Relaxed structures from a DFT study of a Ga vacancy near the interface of HfO2 on GaN(0001)

They can include metastable forms and reference structures, such as a clean host or a free molecule. Learned potentials proposed many of the starting structures, and made any amorphous part.

A periodic cell (Ga74H4Hf36N75O73, charge +3), relaxed in r2SCAN:
262
Lattice="11.4785 0 0 -0.4415 11.47 0 0.3635 -0.1144 23.3649" pbc="T T T"
N 10.359 7.953 0.019
N 6.779 0.515 0.051
N 0.667 1.808 0.141
N 9.028 2.784 0.107
N 5.824 3.519 0.115
N 2.049 7.205 0.144
N 4.956 6.492 0.179
N 7.088 8.713 0.186
N 4.246 9.459 0.176
N 3.718 1.099 0.305
N 2.686 4.062 0.267
N 8.148 5.73 0.273
N 9.404 11.056 0.264
Ga 1.401 5.463 0.485
Ga 8.915 9.178 0.658
Ga 2.883 10.702 0.693
Ga 8.541 0.978 0.754
Ga 5.454 1.746 0.837
Ga 7.588 3.909 0.816
Ga 4.449 4.697 0.782
Ga 5.919 10.161 0.829
Ga 0.18 0.06 0.894
Ga 10.788 3.041 0.899
Ga 9.924 6.289 0.922
Ga 2.339 2.312 0.959
Ga 6.715 6.945 0.963
Ga 3.656 7.746 0.989
N 11.275 4.935 1.209
N 8.487 0.813 2.715
N 8.925 9.23 2.685
N 2.77 10.733 2.702
N 5.414 1.613 2.777
N 7.61 3.883 2.776
N 4.491 4.663 2.771
N 3.653 7.741 2.846
N 5.856 10.057 2.777
N -0.319 11.454 2.804
N 2.295 2.292 2.875
N 10.647 2.933 2.854
N 9.662 6.251 2.86
N 6.662 6.934 2.861
N 0.752 8.31 2.951
N 1.395 7.379 3.131
Ga 10.894 4.81 3.255
Ga 6.744 0.328 3.425
Ga 3.69 1.002 3.428
Ga 5.863 3.384 3.428
Ga 7.124 8.746 3.409
Ga 4.09 9.47 3.432
Ga 9.343 10.995 3.396
Ga 0.519 1.782 3.514
Ga 8.879 2.547 3.461
Ga 7.941 5.656 3.5
Ga 4.862 6.455 3.485
Ga 1.083 10.375 3.496
Ga 2.987 3.897 3.561
Ga 9.973 7.938 3.57
N 11.131 4.863 5.242
N 9.353 10.976 5.347
N 6.731 0.285 5.362
N 3.631 1.024 5.361
N 0.526 1.783 5.425
N 8.91 2.568 5.398
N 5.822 3.351 5.365
N 2.734 4.093 5.398
N 8.022 5.635 5.424
N 4.941 6.407 5.41
N 10.226 7.952 5.426
N 7.162 8.701 5.362
N 4.076 9.463 5.375
N 0.977 10.21 5.383
N 1.834 7.161 5.481
Ga 11.541 0 6.039
Ga 8.483 0.777 6.033
Ga 5.404 1.547 5.991
Ga 2.293 2.279 6.029
Ga 10.689 3.094 6.011
Ga 7.591 3.842 6.035
Ga 4.523 4.641 6.04
Ga 1.39 5.414 5.979
Ga 9.814 6.122 6.016
Ga 6.696 6.931 6.047
Ga 3.573 7.668 6
Ga 0.548 8.401 6.047
Ga 5.831 9.965 6.017
Ga 2.764 10.706 6.035
Ga 8.89 9.224 6.077
N 5.402 1.511 7.916
N 2.297 2.281 7.948
N 11.545 0.003 7.97
N 8.486 0.74 7.972
N 10.688 3.073 7.984
N 7.597 3.816 7.966
N 4.505 4.594 7.955
N 1.386 5.331 7.965
N 9.799 6.114 7.967
N 6.694 6.903 7.992
N 3.605 7.649 7.982
N 0.485 8.413 7.999
N 8.896 9.183 8.008
N 5.822 9.932 7.958
N 2.728 10.693 7.96
Ga 5.817 3.291 8.546
Ga 6.71 0.231 8.594
Ga 3.641 1.013 8.55
Ga 0.54 1.774 8.607
Ga 8.912 2.522 8.583
Ga 2.738 4.07 8.553
Ga 11.114 4.862 8.648
Ga 8.018 5.615 8.588
Ga 4.92 6.383 8.618
Ga 1.833 7.131 8.581
Ga 4.063 9.419 8.606
Ga 0.949 10.196 8.581
Ga 10.204 7.899 8.656
Ga 7.133 8.682 8.671
Ga 9.362 10.947 8.668
N 6.713 0.197 10.531
N 3.659 1.001 10.463
N 5.818 3.255 10.46
N 2.777 4.031 10.486
N 7.984 5.585 10.528
N 0.937 10.188 10.504
N 0.569 1.763 10.587
N 8.905 2.479 10.552
N 4.888 6.353 10.58
N 1.801 7.107 10.582
N 10.18 7.878 10.614
N 7.12 8.672 10.62
N 4.039 9.412 10.559
N 9.379 10.929 10.621
N 11.109 4.858 10.656
Ga 7.555 3.782 11.033
Ga 5.414 1.492 11.144
Ga 2.387 2.261 11.115
Ga 10.676 3.035 11.075
Ga 4.537 4.527 11.129
Ga 1.478 5.271 11.125
Ga 0.471 8.432 11.108
Ga 2.711 10.707 11.058
Ga 11.581 -0.038 11.244
Ga 8.447 0.667 11.17
Ga 6.677 6.881 11.163
Ga 3.563 7.649 11.18
Ga 9.699 6.115 11.29
Ga 5.774 9.938 11.273
Ga 8.882 9.155 11.371
O 2.469 10.995 12.837
O 5.411 1.245 12.944
O 10.582 2.801 12.935
O 7.486 3.621 12.892
O 2.084 5.22 12.94
H 8.852 9.256 12.925
O 2.531 2.32 13.009
O 4.825 4.19 12.956
O 6.392 6.814 13.008
O 0.614 8.58 12.991
O 0.311 0.016 13.126
O 8.302 0.584 13.104
O 9.185 6.211 13.052
O 3.368 7.82 13.077
O 5.633 9.908 13.132
Hf 0.686 1.871 13.909
Hf 8.801 2.445 13.877
Hf 1.51 6.982 13.868
Hf 3.953 0.751 14.088
Hf 6.466 5.034 14.104
Hf 5.096 7.942 14.178
Hf 3.36 4.291 14.329
Hf 1.214 10.136 14.305
O 11.391 5.919 14.623
Hf 6.874 10.977 14.575
O 4.701 5.973 14.652
O 6.785 8.922 14.943
O 8.779 4.092 15.031
Hf 9.379 6.166 14.977
O 1.467 3.338 15.106
O 3.089 10.368 15.097
O 1.87 0.768 15.157
O 10.444 1.805 15.343
O 4.042 2.43 15.405
O 2.381 5.84 15.412
O 5.592 0.296 15.502
O 1.419 8.219 15.473
O 7.747 1.701 15.566
O 7.386 6.325 15.646
O 5.938 4.061 15.821
O -0.136 10.148 15.798
O 8.532 10.634 15.865
O 4.224 8.269 16.115
Hf 0.641 4.834 16.236
O 9.668 7.89 16.223
Hf 10.626 0.123 16.624
Hf 6.017 2.131 16.647
Hf 7.755 8.675 16.634
Hf 2.507 2.021 16.835
O 9.917 5.214 16.76
Hf 4.19 10.282 16.771
Hf 9.251 3.063 16.89
Hf 2.89 7.031 16.997
Hf -0.017 8.533 17.127
O 6.225 10.079 17.094
O 2.369 4.098 17.242
Hf 6.511 5.393 17.433
O 4.449 5.775 17.412
O 0.723 6.47 17.416
O 3.511 0.326 17.614
O 7.442 3.396 17.609
O 11.252 3.603 17.597
O 0.875 1.256 17.689
O 6.704 7.441 17.94
O 1.996 8.77 17.907
O 9.757 1.377 17.993
O 4.135 2.599 18.245
O 10.621 10.165 18.159
O 6.079 0.857 18.331
O 8.181 9.441 18.616
Hf 10.301 5.542 18.71
O 8.345 5.789 18.733
Hf 3.59 4.497 18.823
O 4.392 9.754 18.805
O 10.617 7.543 19.058
Hf 6.377 10.464 19.094
Hf 11.479 2.343 19.204
O 5.699 4.658 19.233
O 2.821 6.556 19.259
O 9.848 3.644 19.512
Hf 4.277 0.909 19.555
O 1.725 3.534 19.634
Hf 7.755 7.504 19.718
Hf 2.846 8.883 19.707
Hf 9.62 10.432 19.873
O 8.318 0.07 20.339
O 11.306 0.607 20.311
O 2.359 10.704 20.261
O 6.411 8.883 20.441
O 5.233 11.356 20.704
O 5.381 2.336 20.796
O 9.024 8.642 20.895
O 2.724 1.531 21.018
O 3.779 4.604 21.011
O 10.029 5.8 21.014
Hf 5.977 4.259 21.14
Hf 10.792 7.728 21.134
O 1.366 7.963 21.099
O 4.025 7.969 21.139
O 11.152 9.819 21.128
O 7.769 3.217 21.174
O 6.787 6.363 21.159
Hf 1.404 -0.064 21.449
Hf 7.015 1.185 21.405
O 11.412 2.947 21.366
Hf 2.769 6.396 21.355
Hf 9.668 3.856 21.504
Hf 1.922 3.309 21.651
O 1.227 5.248 21.915
Hf 5.783 8.048 22.119
H 9.823 10.96 22.612
H 4.032 1.103 22.655
H 8.368 5.868 22.655
Ga 1.104 8.434 23.279
N 1.438 10.302 23.345

A periodic cell (Ga74H4Hf36N75O73, charge +4, net moment 1 μB), relaxed in r2SCAN:
262
Lattice="11.4785 0 0 -0.4415 11.47 0 0.3635 -0.1144 23.3649" pbc="T T T"
N 10.318 7.922 0.011
N 1.047 10.362 0.014
N 6.726 0.459 0.069
N 8.939 2.645 0.098
N 5.756 3.465 0.098
N 4.871 6.457 0.138
N 1.948 7.113 0.131
N 0.589 1.659 0.179
N 2.556 4.042 0.224
Ga 1.163 5.387 0.224
N 7.034 8.68 0.199
N 4.19 9.403 0.223
N 3.668 1.059 0.323
N 10.89 4.758 0.305
N 8.007 5.698 0.261
N 9.356 10.976 0.292
Ga 8.874 9.112 0.637
Ga 4.355 4.653 0.719
Ga 2.841 10.663 0.699
Ga 8.488 0.883 0.758
Ga 5.405 1.696 0.828
Ga 10.718 2.936 0.807
Ga 7.536 3.843 0.763
Ga 9.822 6.213 0.788
Ga 5.867 10.127 0.835
Ga 2.255 2.265 0.906
Ga 6.622 6.907 0.937
Ga -0.311 11.419 0.929
Ga 3.572 7.674 0.96
N 8.492 0.777 2.732
N 7.599 3.847 2.747
N 4.465 4.63 2.735
N 8.91 9.167 2.688
N 2.754 10.706 2.719
N 5.401 1.582 2.776
N 2.276 2.264 2.846
N 10.694 3.011 2.797
N 9.756 6.153 2.776
N 6.649 6.898 2.846
N 3.606 7.697 2.847
N 5.839 10.026 2.789
N -0.351 11.423 2.844
N 1.422 7.302 3.029
N 0.769 8.229 3.024
Ga 6.73 0.305 3.425
Ga 3.676 0.985 3.412
Ga 8.877 2.524 3.418
Ga 5.846 3.358 3.399
Ga 7.937 5.614 3.445
Ga 7.107 8.712 3.401
Ga 4.074 9.442 3.416
Ga 9.322 10.938 3.41
Ga 0.511 1.772 3.488
Ga 2.968 3.863 3.527
Ga 10.769 4.744 3.498
Ga 4.845 6.408 3.46
Ga 9.965 7.867 3.527
Ga 1.079 10.385 3.515
N 5.812 3.338 5.344
N 6.718 0.271 5.36
N 3.616 1.008 5.351
N 0.507 1.773 5.408
N 8.911 2.553 5.367
N 2.717 4.077 5.375
N 11.099 4.842 5.359
N 8.028 5.618 5.382
N 4.932 6.382 5.392
N 10.215 7.915 5.397
N 7.148 8.676 5.355
N 4.067 9.445 5.368
N 0.967 10.191 5.394
N 9.338 10.948 5.357
N 1.836 7.14 5.666
Ga 11.522 -0.007 6.04
Ga 8.469 0.76 6.026
Ga 5.392 1.535 5.984
Ga 2.281 2.252 6.024
Ga 7.582 3.824 6.015
Ga 4.516 4.614 6.032
Ga 1.381 5.315 6.041
Ga 6.695 6.905 6.031
Ga 3.654 7.677 6.034
Ga 5.829 9.956 6.012
Ga 2.762 10.697 6.04
Ga 10.662 3.034 6.067
Ga 9.772 6.125 6.074
Ga 0.477 8.44 6.077
Ga 8.87 9.202 6.07
N 5.393 1.504 7.906
N 2.286 2.275 7.939
N 7.59 3.809 7.947
N 4.494 4.584 7.945
N 11.538 -0.005 7.965
N 8.478 0.734 7.963
N 10.678 3.06 8.009
N 1.381 5.328 7.984
N 9.783 6.112 7.995
N 6.684 6.89 7.974
N 3.594 7.64 7.985
N 0.48 8.401 8.003
N 8.892 9.17 7.998
N 5.814 9.922 7.95
N 2.722 10.686 7.958
Ga 5.811 3.281 8.545
Ga 6.701 0.225 8.592
Ga 3.636 1.01 8.554
Ga 0.537 1.76 8.625
Ga 8.893 2.511 8.596
Ga 2.741 4.052 8.573
Ga 7.996 5.603 8.601
Ga 4.918 6.364 8.626
Ga 1.827 7.128 8.626
Ga 4.06 9.424 8.618
Ga 0.946 10.201 8.592
Ga 11.097 4.853 8.673
Ga 10.186 7.897 8.683
Ga 7.125 8.672 8.667
Ga 9.353 10.941 8.668
N 6.707 0.198 10.523
N 3.655 1.002 10.461
N 5.808 3.256 10.455
N 2.77 4.032 10.492
N 7.974 5.585 10.529
N 0.933 10.192 10.504
N 0.565 1.762 10.584
N 8.895 2.482 10.551
N 4.882 6.353 10.576
N 1.797 7.111 10.593
N 10.179 7.882 10.622
N 7.117 8.674 10.609
N 4.034 9.412 10.556
N 9.376 10.929 10.615
N 11.106 4.859 10.659
Ga 7.543 3.783 11.038
Ga 2.381 2.258 11.127
Ga 10.67 3.032 11.078
Ga 4.53 4.527 11.144
Ga 0.465 8.443 11.127
Ga 2.709 10.71 11.071
Ga 8.441 0.667 11.171
Ga 5.41 1.492 11.152
Ga 1.476 5.271 11.152
Ga 6.671 6.888 11.168
Ga 3.565 7.652 11.199
Ga 11.575 -0.033 11.259
Ga 9.693 6.117 11.297
Ga 5.772 9.942 11.276
Ga 8.874 9.159 11.376
O 2.475 11.01 12.842
O 5.418 1.251 12.949
O 10.584 2.815 12.926
O 7.478 3.64 12.888
O 2.09 5.251 12.947
H 8.847 9.259 12.926
O 2.523 2.332 13.005
O 4.819 4.213 12.961
O 9.182 6.235 13.047
O 6.389 6.851 13.002
O 0.612 8.611 12.994
O 0.313 0.046 13.127
O 8.308 0.6 13.089
O 3.374 7.85 13.079
O 5.629 9.924 13.126
Hf 0.688 1.904 13.925
Hf 8.797 2.464 13.869
Hf 1.517 7.018 13.875
Hf 3.949 0.778 14.101
Hf 6.475 5.066 14.099
Hf 5.105 7.983 14.191
Hf 1.215 10.169 14.318
Hf 3.374 4.332 14.361
O 4.711 6.007 14.649
O 11.399 5.957 14.626
Hf 6.868 11.031 14.579
O 8.801 4.127 15.004
Hf 9.388 6.206 14.976
O 6.781 8.975 14.955
O 1.461 3.387 15.103
O 3.087 10.408 15.115
O 1.883 0.805 15.156
O 10.439 1.84 15.339
O 4.029 2.467 15.394
O 2.393 5.902 15.41
O 5.586 0.332 15.524
O 7.744 1.727 15.534
O 1.415 8.267 15.47
O 7.394 6.353 15.614
O 5.949 4.091 15.806
O 11.328 10.187 15.792
O 8.517 10.688 15.876
O 4.233 8.316 16.127
Hf 0.656 4.889 16.244
O 9.675 7.932 16.215
Hf 10.646 0.17 16.643
Hf 7.777 8.756 16.636
Hf 6.013 2.176 16.663
Hf 2.517 2.07 16.85
Hf 9.275 3.109 16.845
O 9.914 5.255 16.763
Hf 4.184 10.323 16.798
Hf 2.91 7.071 17.014
Hf -0.014 8.57 17.122
O 6.208 10.096 17.13
O 2.426 4.169 17.198
Hf 6.561 5.441 17.408
O 4.501 5.825 17.385
O 0.745 6.522 17.425
O 3.51 0.397 17.639
O 0.844 1.276 17.605
O 7.477 3.434 17.583
O 11.26 3.659 17.606
O 6.752 7.483 17.924
O 2.022 8.828 17.896
O 9.764 1.443 18.003
O 4.262 2.655 18.163
O 10.631 10.197 18.162
O 6.119 0.89 18.333
O 8.193 9.498 18.627
Hf 10.295 5.564 18.734
O 8.345 5.806 18.747
Hf 3.686 4.526 18.771
O 4.373 9.897 18.862
O 10.605 7.586 19.046
Hf 6.398 10.524 19.117
Hf 11.478 2.346 19.178
O 5.763 4.721 19.207
O 2.885 6.597 19.232
O 1.875 3.341 19.487
Hf 4.343 0.946 19.563
O 9.975 3.726 19.627
Hf 7.78 7.548 19.707
Hf 2.811 8.979 19.72
Hf 9.636 10.469 19.887
O 11.353 0.609 20.27
O 2.307 10.773 20.279
O 8.358 0.129 20.364
O 6.423 8.926 20.439
O 5.73 -0.039 20.743
O 5.503 2.399 20.721
O 9.026 8.69 20.902
O 3.847 4.622 20.962
O 9.993 5.882 21.019
O 2.86 1.525 21.142
Hf 6.098 4.306 21.1
Hf 10.793 7.764 21.108
O 1.38 8.012 21.108
O 4.018 8.083 21.125
O 6.777 6.428 21.157
O 11.138 9.868 21.194
O 11.558 2.881 21.334
O 7.888 3.349 21.25
Hf 2.866 6.43 21.302
Hf 7.088 1.264 21.442
Hf 1.382 0.008 21.512
Hf 2.044 3.339 21.495
Hf 9.879 3.927 21.646
O 1.295 5.278 21.551
Hf 5.778 8.075 22.089
H 8.235 5.816 22.635
H 9.81 10.875 22.642
H 3.988 1.05 22.67
Ga 1.077 8.401 23.213

A periodic cell (Ga74H4Hf36N75O73, charge +2, net moment 1 μB), relaxed in r2SCAN:
262
Lattice="11.4785 0 0 -0.4415 11.47 0 0.3635 -0.1144 23.3649" pbc="T T T"
N 10.312 7.908 0.012
N 1.045 10.351 0.024
N 6.723 0.462 0.071
N 8.93 2.64 0.092
N 5.748 3.468 0.093
N 4.868 6.451 0.117
N 1.942 7.097 0.132
N 0.59 1.652 0.156
N 2.552 4.029 0.198
N 10.872 4.741 0.242
N 7.034 8.674 0.199
N 4.189 9.407 0.201
N 3.664 1.056 0.322
Ga 1.159 5.367 0.283
N 8.011 5.693 0.267
N 9.35 10.97 0.298
Ga 4.345 4.651 0.748
Ga 8.872 9.106 0.665
Ga 2.841 10.663 0.725
Ga 8.484 0.882 0.778
Ga 5.398 1.697 0.84
Ga 10.71 2.93 0.829
Ga 7.529 3.841 0.781
Ga 9.828 6.194 0.824
Ga 5.864 10.124 0.845
Ga 2.248 2.259 0.925
Ga -0.314 11.419 0.938
Ga 6.624 6.899 0.951
Ga 3.572 7.673 0.969
N 8.494 0.789 2.742
N 4.401 4.633 2.742
N 8.917 9.155 2.695
N 2.755 10.717 2.727
N 5.394 1.588 2.779
N 2.267 2.272 2.849
N 10.685 3.011 2.794
N 7.573 3.846 2.752
N 9.82 6.124 2.788
N 3.663 7.72 2.825
N 5.853 10.033 2.79
N -0.353 11.417 2.844
N 6.677 6.878 2.852
N 0.722 8.298 2.965
N 1.394 7.381 3.14
Ga 6.73 0.318 3.429
Ga 3.654 1.022 3.42
Ga 8.893 2.559 3.423
Ga 5.788 3.38 3.403
Ga 11.091 4.791 3.442
Ga 8.003 5.599 3.446
Ga 7.113 8.699 3.405
Ga 4.079 9.45 3.426
Ga 9.32 10.937 3.414
Ga 0.503 1.77 3.482
Ga 2.726 4.036 3.469
Ga 4.846 6.403 3.463
Ga 10.017 7.856 3.518
Ga 1.072 10.355 3.515
N 5.806 3.338 5.347
N 6.712 0.269 5.365
N 3.609 1.011 5.359
N 0.5 1.77 5.407
N 8.906 2.552 5.374
N 2.704 4.082 5.385
N 11.102 4.836 5.378
N 8.025 5.617 5.385
N 4.922 6.382 5.393
N 10.213 7.913 5.398
N 7.144 8.675 5.358
N 4.06 9.442 5.373
N 0.962 10.188 5.4
N 9.334 10.946 5.359
N 1.816 7.137 5.497
Ga 11.527 -0.013 6.032
Ga 8.467 0.762 6.019
Ga 5.383 1.537 5.978
Ga 2.276 2.279 6.005
Ga 10.666 3.056 6.049
Ga 7.576 3.826 6.005
Ga 4.485 4.611 6.008
Ga 1.392 5.391 6.023
Ga 9.787 6.11 6.049
Ga 6.68 6.899 6.019
Ga 3.559 7.648 5.991
Ga 0.529 8.379 6.049
Ga 5.816 9.945 6.008
Ga 2.752 10.694 6.031
Ga 8.879 9.188 6.06
N 5.389 1.505 7.908
N 2.281 2.275 7.937
N 7.586 3.809 7.947
N 4.489 4.584 7.939
N 11.534 -0.004 7.966
N 8.473 0.734 7.964
N 10.672 3.057 8.011
N 1.377 5.328 8.001
N 9.78 6.112 7.991
N 6.681 6.889 7.973
N 3.594 7.642 7.98
N 0.471 8.405 8.005
N 8.887 9.17 7.997
N 5.811 9.923 7.952
N 2.719 10.686 7.959
Ga 3.627 1.009 8.542
Ga 5.803 3.286 8.533
Ga 6.696 0.225 8.583
Ga 0.534 1.762 8.611
Ga 8.892 2.513 8.585
Ga 2.73 4.058 8.557
Ga 7.998 5.606 8.588
Ga 4.907 6.37 8.604
Ga 1.824 7.13 8.592
Ga 4.053 9.412 8.602
Ga 0.939 10.191 8.578
Ga 11.101 4.856 8.657
Ga 10.191 7.896 8.666
Ga 7.122 8.67 8.655
Ga 9.35 10.938 8.656
N 6.704 0.198 10.523
N 3.651 1.003 10.459
N 5.807 3.256 10.453
N 2.769 4.032 10.491
N 7.972 5.586 10.529
N 0.931 10.195 10.503
N 0.563 1.763 10.585
N 8.892 2.482 10.553
N 4.88 6.353 10.572
N 1.795 7.114 10.593
N 10.174 7.882 10.621
N 7.113 8.674 10.607
N 4.033 9.415 10.556
N 9.373 10.93 10.613
N 11.1 4.86 10.664
Ga 7.541 3.784 11.031
Ga 5.406 1.492 11.143
Ga 2.379 2.261 11.117
Ga 10.669 3.034 11.07
Ga 4.528 4.528 11.131
Ga 1.472 5.276 11.133
Ga 0.464 8.441 11.114
Ga 2.706 10.711 11.062
Ga 11.574 -0.033 11.249
Ga 8.44 0.667 11.162
Ga 6.665 6.887 11.158
Ga 3.561 7.653 11.184
Ga 9.691 6.117 11.292
Ga 5.768 9.94 11.269
Ga 8.871 9.158 11.367
O 2.481 11.007 12.844
O 5.413 1.253 12.946
O 10.584 2.809 12.926
O 7.479 3.642 12.891
O 2.086 5.247 12.944
H 8.836 9.264 12.919
O 2.525 2.334 13.005
O 4.819 4.214 12.959
O 6.39 6.854 13.002
O 0.612 8.612 12.992
O 0.316 0.043 13.127
O 8.307 0.597 13.09
O 9.184 6.232 13.051
O 3.377 7.849 13.08
O 5.635 9.922 13.129
Hf 0.69 1.901 13.919
Hf 8.796 2.462 13.864
Hf 1.52 7.018 13.866
Hf 3.949 0.776 14.102
Hf 6.468 5.067 14.098
Hf 5.106 7.984 14.188
Hf 3.365 4.33 14.348
Hf 1.217 10.166 14.314
O 4.71 6.005 14.648
O 11.402 5.958 14.629
Hf 6.872 11.028 14.58
O 8.821 4.12 15.007
Hf 9.39 6.202 14.979
O 6.781 8.973 14.964
O 1.459 3.385 15.104
O 3.087 10.407 15.123
O 1.885 0.806 15.155
O 10.441 1.833 15.339
O 4.028 2.468 15.395
O 2.394 5.9 15.406
O 5.588 0.329 15.527
O 7.744 1.725 15.531
O 1.415 8.265 15.465
O 7.398 6.345 15.618
O 5.961 4.087 15.808
O -0.146 10.185 15.793
O 8.519 10.687 15.878
O 4.236 8.312 16.13
Hf 0.658 4.889 16.247
O 9.677 7.932 16.218
Hf 10.655 0.17 16.647
Hf 7.778 8.755 16.647
Hf 6.015 2.174 16.668
Hf 9.284 3.108 16.847
O 9.923 5.256 16.769
Hf 4.186 10.319 16.808
Hf 2.522 2.075 16.857
Hf 2.917 7.059 17.021
Hf -0.007 8.566 17.126
O 6.209 10.093 17.139
O 2.427 4.173 17.204
Hf 6.565 5.435 17.421
O 4.511 5.816 17.382
O 0.755 6.523 17.422
O 3.513 0.398 17.646
O 0.847 1.273 17.602
O 7.485 3.429 17.587
O 11.265 3.649 17.602
O 6.76 7.481 17.932
O 2.033 8.826 17.894
O 9.766 1.439 18.003
O 4.269 2.657 18.161
O 10.636 10.194 18.163
O 6.126 0.889 18.332
O 8.198 9.503 18.631
Hf 10.297 5.567 18.747
O 8.349 5.806 18.744
Hf 3.687 4.53 18.788
O 4.378 9.896 18.867
O 10.618 7.588 19.046
Hf 6.401 10.521 19.131
Hf 11.487 2.349 19.188
O 5.764 4.723 19.221
O 2.894 6.582 19.226
O 1.877 3.331 19.488
Hf 4.349 0.949 19.576
O 9.987 3.731 19.633
Hf 7.787 7.543 19.726
Hf 2.812 8.964 19.73
Hf 9.645 10.467 19.893
O 11.371 0.6 20.263
O 2.327 10.76 20.305
O 8.367 0.13 20.376
O 6.431 8.921 20.449
O 5.742 -0.034 20.746
O 5.511 2.4 20.725
O 9.039 8.688 20.9
O 3.844 4.619 20.966
O 9.983 5.892 21.007
O 2.861 1.528 21.127
Hf 6.096 4.313 21.132
Hf 10.811 7.763 21.127
O 1.39 8 21.085
O 4.029 8.061 21.107
O 6.79 6.421 21.157
O 11.147 9.866 21.196
O 11.552 2.867 21.327
O 7.889 3.361 21.253
Hf 2.855 6.422 21.333
Hf 1.392 0.003 21.53
Hf 7.1 1.275 21.459
Hf 2.033 3.337 21.518
O 1.286 5.27 21.521
Hf 9.892 3.933 21.67
Hf 5.772 8.072 22.111
H 8.251 5.817 22.642
H 9.796 10.869 22.648
H 3.987 1.047 22.67
Ga 1.06 8.389 23.297
